| crystal | case | method | remark | result |
|---|---|---|---|---|
| B-O bond-breaking reaction of water with the borosilicate glass model B(OH)₂-OSi(OH)₃ in aqueous solution | associative route in pure H₂O, 2 explicit waters in addition to the reactants | PBE0-D3(BJ)/SMD//B3LYP-D4 | this method missed its lab check; the change with temperature is unreliable | log10 of the per-bond transition state theory rate in s⁻¹ at 80 °C in pure H2O 1.6; log10 of the per-bond transition state theory rate in s⁻¹ at 160 °C in pure H2O 1.8 |
| H₃PO₄ attack on a Si(OH)F₂-OSiH₃ cluster representing SiO₂ with Si–O bond rupture in aqueous medium | 6 additional explicit water molecules, 1 M etchant, associative mechanism | ωB97M-V/C-PCM//B3LYP-D4 | this method missed its lab check; the change with temperature is unreliable | log10 of the Eyring rate constant per bond (s⁻¹) at 80 °C and 1 M etchant 0.6; log10 of the Eyring rate constant per bond (s⁻¹) at 160 °C and 1 M etchant 0.9 |
| SiON wet-etch step in which H₂F₃⁻ cleaves the Si-N bond of the model cluster Si(OSiH₃)₂(NH₂)-NHSiH₃ in water | 3 additional explicit water molecules, 1 M etchant, associative mechanism | r2SCAN-D4/SMD//B3LYP-D4 | this method missed its lab check; the change with temperature is unreliable; probably overstates the barrier, as another protonated group would leave first; ωB97M-V's Si-N barriers are far below those from measured etch rates | log10 of the Eyring rate constant per bond (s⁻¹) at 80 °C and 1 M etchant 5.5 |
| the aqueous cleavage of the Si-N bond of Si(NH2)2(OH)-NH2 (a cluster model of silicon nitride) by H2PO4⁻ | 3 further explicit waters, etchant at 1 mol/L, associative path | LC-ωPBE-D3(BJ)/SMD//B3LYP-D4 | this method missed its lab check; the change with temperature is unreliable; ωB97M-V's Si-N barriers are far below those from measured etch rates | log10 of the Eyring rate constant per bond (s⁻¹) at 80 °C and 1 M etchant 8.1; log10 of the Eyring rate constant per bond (s⁻¹) at 160 °C and 1 M etchant 7.2 |
| the aqueous cleavage of the Si-B bond of SiH2(OH)-BH3⁻ (a cluster model of boron-doped silicon) by HF2⁻ with NH4⁺ | 3 further explicit waters, etchant at 1 mol/L, its parts already together, direct path with no adduct | LC-ωPBE-D3(BJ)/SMD//B3LYP-D4 | this method missed its lab check; the change with temperature is unreliable | log₁₀(k_TST/s⁻¹) per bond (80 °C, [preassociated etchant] = 1 M) -1.6 |
| cleavage of the Si–N bond in the silicon nitride model cluster Si(NH₂)₂(OH)-NH₂ by aqueous OH⁻ in the presence of N(CH₃)₄⁺ | associative reaction path, 1 M etchant as a preformed complex, 3 added explicit waters | ωB97M-V/C-PCM//B3LYP-D4 | this method missed its lab check; the change with temperature is unreliable; ωB97M-V's Si-N barriers are far below those from measured etch rates | log₁₀(k_TST/s⁻¹) per bond (80 °C, [preassociated etchant] = 1 M) 2.4 |
| aqueous oxidation of the Ge-H bond of GeH2(GeH3)-H (a cluster model of germanium) by H2O2 with F⁻ | +3 explicit H2O, [preassociated etchant] = 1 M, one-step oxidation | PBE0-D3(BJ)/SMD//B3LYP-D4 | this method missed its lab check; the change with temperature is unreliable; B3LYP-D4 and ωB97M-V disagree, so the saddle may be misplaced; ωB97M-V's barriers for Ge and SiGe are far above those from measured etch rates | log₁₀(k_TST/s⁻¹) per bond (80 °C, [preassociated etchant] = 1 M) -8.3 |
| Si nitride Si-N bond cleavage by HF₂⁻ (Si(OH)₃-NH₂ cluster, aqueous phase) | 6 additional explicit water molecules, 1 M etchant, associative mechanism | r2SCAN-D4/SMD//B3LYP-D4 | this method missed its lab check; the change with temperature is unreliable; ωB97M-V's Si-N barriers are far below those from measured etch rates | log10 of the Eyring rate constant per bond (s⁻¹) at 80 °C and 1 M etchant 8.9 |
| SiON wet-etch step in which H₂F₃⁻ cleaves the Si-O bond of the model cluster Si(NH₂)₃-OSiH₃ in water | 3 additional explicit water molecules, 1 M etchant, associative mechanism | LC-ωPBE-D3(BJ)/SMD//B3LYP-D4 | this method missed its lab check; the change with temperature is unreliable; probably overstates the barrier, as another protonated group would leave first | log10 of the Eyring rate constant per bond (s⁻¹) at 80 °C and 1 M etchant -0.4 |
| the aqueous cleavage of the Si-N bond of Si(NH2)(OH)2-N(SiH3)2 (a cluster model of silicon nitride) by H3PO4 with H3O⁺ | 3 further explicit waters, etchant at 1 mol/L, its parts already together, associative path | PBE0-D3(BJ)/SMD//B3LYP-D4 | this method missed its lab check; the change with temperature is unreliable; probably overstates the barrier, as another protonated group would leave first; ωB97M-V's Si-N barriers are far below those from measured etch rates | log₁₀(k_TST/s⁻¹) per bond (80 °C, [preassociated etchant] = 1 M) 7.1; log₁₀(k_TST/s⁻¹) per bond (160 °C, [preassociated etchant] = 1 M) 7.7 |
| aqueous cleavage of the Si-O bond of SiF-O at a corner of the cage Si4O6, whose other corners bear H (a cluster model of SiO2) by water (helped by H3PO4) | 3 additional explicit water molecules, 1 M etchant, associative mechanism | ωB97M-V/C-PCM//B3LYP-D4 | this method missed its lab check; the change with temperature is unreliable | log10 of the Eyring rate constant per bond (s⁻¹) at 80 °C and 1 M etchant 3.4; log10 of the Eyring rate constant per bond (s⁻¹) at 160 °C and 1 M etchant 3.1 |
| the aqueous cleavage of the In-O bond of In(OH)2(H2O)-OSi(OH)3 (a cluster model of a silicate of In) by H2O2 (keeping its O-O bond) | 3 further explicit waters, etchant at 1 mol/L, a path on which the metal first binds the new group | r2SCAN-D4/SMD//B3LYP-D4 | this method missed its lab check; the change with temperature is unreliable; a structure keeps a stray imaginary mode; the metal has fewer neighbors than in many solids, so may react far more easily than its film; the metal may hold too few waters; ωB97M-V's barriers on metals are below measured ones; forms with a further bridge, which can be much lower, were left out | log10 of the Eyring rate constant per bond (s⁻¹) at 80 °C and 1 M etchant 6.9 |
| aqueous cleavage of the Si-O bond of Si(OH)3-OB(OH)2 (a cluster model of borosilicate glass) by HO2⁻ (keeping its O-O bond) | 3 additional explicit water molecules, 1 M etchant, associative mechanism | ωB97M-V/C-PCM//B3LYP-D4 | this method missed its lab check; the change with temperature is unreliable | log10 of the Eyring rate constant per bond (s⁻¹) at 80 °C and 1 M etchant 5.8 |
| the aqueous cleavage of the Si-N bond of Si(NH2)3-NHSi(OH)3 (a cluster model of silicon nitride) by HF with H3O⁺ | 3 further explicit waters, etchant at 1 mol/L, its parts already together, associative path | r2SCAN-D4/SMD//B3LYP-D4 | this method missed its lab check; the change with temperature is unreliable; probably overstates the barrier, as another protonated group would leave first; ωB97M-V's Si-N barriers are far below those from measured etch rates | log₁₀(k_TST/s⁻¹) per bond (80 °C, [preassociated etchant] = 1 M) 6.1 |
| the aqueous cleavage of the Si-O bond of Si(OH)3-OSi(CH3)3 (a cluster model of a silylated oxide or low-k film) by OH⁻ | 3 further explicit waters, etchant at 1 mol/L, associative path | r2SCAN-D4/SMD//B3LYP-D4 | this method missed its lab check; the change with temperature is unreliable | log10 of the Eyring rate constant per bond (s⁻¹) at 80 °C and 1 M etchant 5.1 |
| hydrolytic Si–O cleavage facilitated by aqueous ethylenediamine in a Si(OSiH₃)₃-OH cluster representing SiO₂ | 3 additional explicit water molecules, 1 M etchant, associative mechanism | LC-ωPBE-D3(BJ)/SMD//B3LYP-D4 | this method missed its lab check; the change with temperature is unreliable | log10 of the Eyring rate constant per bond (s⁻¹) at 80 °C and 1 M etchant 3.7 |
| cleavage of the Si–O bond by aqueous F⁻ in the Si(OSiH₃)₃-OH cluster model of SiO₂ | 3 additional explicit water molecules, 1 M etchant, associative mechanism | ωB97M-V/C-PCM//B3LYP-D4 | this method missed its lab check | log10 of the Eyring rate constant per bond (s⁻¹) at 25 °C and 1 M etchant -3.1 |
| the aqueous cleavage of the Si-O bond of Si(OSiH3)2F-OSiH3 (a cluster model of SiO2) by OH⁻ | 3 further explicit waters, etchant at 1 mol/L, associative path | r2SCAN-D4/SMD//B3LYP-D4 | this method missed its lab check; the change with temperature is unreliable | log10 of the Eyring rate constant per bond (s⁻¹) at 80 °C and 1 M etchant 5.9 |
| cleavage of the Ge–H bond in the Ge(GeH₃)(SiH₃)₂–H cluster model of SiGe by OH⁻ in aqueous solution | 3 more waters included explicitly, 1 mol dm⁻³ etchant, proceeds directly with no adduct | ωB97M-V/C-PCM//B3LYP-D4 | this method missed its lab check; the change with temperature is unreliable; ωB97M-V's barriers for Ge and SiGe are far above those from measured etch rates | log10 of the Eyring rate constant per bond (s⁻¹) at 80 °C and 1 M etchant -9.6 |
| water-phase oxidation of Si-Si in the silicon model cluster SiH(SiH₃)(OH)-SiH₃ by H₂O₂ with the F⁻ anion | +3 explicit H2O, [preassociated etchant] = 1 M, stepwise oxidation | DLPNO-CCSD(T)/CBS//B3LYP-D4 plus ωB97M-V/SMD solvation | this method missed its lab check; the change with temperature is unreliable | log₁₀(k_TST/s⁻¹) per bond (80 °C, [preassociated etchant] = 1 M) 2.2 |
| the aqueous cleavage of the Ti-N bond of Ti(OH)3-NHTi(OH)3 (a cluster model of the oxidised surface of a nitride of Ti) by water (helped by NH3) | 3 further explicit waters, etchant at 1 mol/L, hydrolysis | ωB97M-V/C-PCM//B3LYP-D4 | this method missed its lab check; the change with temperature is unreliable; the metal has fewer neighbors than in many solids, so may react far more easily than its film; the metal may hold too few waters; ωB97M-V's barriers on metals are below measured ones; forms with a further bridge, which can be much lower, were left out | log10 of the Eyring rate constant per bond (s⁻¹) at 80 °C and 1 M etchant 12.1 |
| NH₃-promoted aqueous-phase hydrolysis of the Si-N linkage in the Si(CH₃)(NH₂)₂-NHSiH₃ cluster representing SiCN | 3 additional explicit water molecules, 1 M etchant, associative mechanism | PBE0-D3(BJ)/SMD//B3LYP-D4 | this method missed its lab check; the change with temperature is unreliable; ωB97M-V's Si-N barriers are far below those from measured etch rates | log10 of the Eyring rate constant per bond (s⁻¹) at 80 °C and 1 M etchant 0.4 |
| aqueous cleavage of the Hf-O bond of Hf(OH)3-OY(OH)2(H2O) (a cluster model of doped or mixed HfO2) by acid hydrolysis with H3O⁺ | extra explicit H2O: 3, etchant: 1 mol/L, reaction type: hydrolysis | r2SCAN-D4/SMD//B3LYP-D4 | this method missed its lab check; the change with temperature is unreliable; the metal has fewer neighbors than in many solids, so may react far more easily than its film; the metal may hold too few waters; ωB97M-V's barriers on metals are below measured ones; forms with a further bridge, which can be much lower, were left out | log10 of the Eyring rate constant per bond (s⁻¹) at 80 °C and 1 M etchant 6.5; log10 of the Eyring rate constant per bond (s⁻¹) at 160 °C and 1 M etchant 7.7 |
| the aqueous cleavage of the B-O bond of BF2-OSi(OH)3 (a cluster model of borosilicate glass) by H2F3⁻ | 3 further explicit waters, etchant at 1 mol/L, associative path | r2SCAN-D4/SMD//B3LYP-D4 | this method missed its lab check; the change with temperature is unreliable | log10 of the Eyring rate constant per bond (s⁻¹) at 80 °C and 1 M etchant -1.0 |